Crystal	Space group	Method	Average distance from the Nb site to its 10 nearest neighbors [angstrom]
W₃NbGe₂Si₆	Cm	GGA-PBEsol	2.660
Nb3MoSi8	P2/m	GGA-PBE	2.693